AlRh₅ in P4/mmm, No. 123
functional: HSE06
remark: doubtful: it includes the strain energy of another functional's geometry
formation energy: -0.37 eV per atom

ordered Al₀.₆₂₅In₀.₁₂₅Ga₀.₂₅Te₀.₅Se₀.₅ in Pm, No. 6
functional: rev-vdW-DF2
formation energy: -0.47 eV per atom